Simulation summary

Q: What does PBE0-D3(BJ) give for the gas-phase reaction ZrHCl3 → ZrHCl2 + Cl?
A: The Zr-Cl distance to the leaving ligand in the reactant is 2.316 Å, the total Wiberg-Mayer bond order to the leaving ligand is 1.07, the relaxed force constant of the bond that breaks is 245 N/m, the Bader charge on the leaving ligand in the reactant is -0.60 e and the electronic dissociation energy to unrelaxed fragments is 514 kJ/mol.

Task: estimate the PBE0-D3(BJ) result for the gas-phase reaction ZrCl(NH2)3 → Zr(NH2)3 + Cl.
Answer: Zr-Cl distance to the leaving ligand in the reactant 2.391 Å, total Wiberg-Mayer bond order to the leaving ligand 0.86, relaxed force constant of the bond that breaks 196 N/m, Bader charge on the leaving ligand in the reactant -0.71 e and electronic dissociation energy to unrelaxed fragments 540 kJ/mol